According to vdW-DF-cx, Ti3Pt4 (space group I4/mmm) has a density of states within about 0.2 eV of the Fermi level of 0.792 states/eV per atom.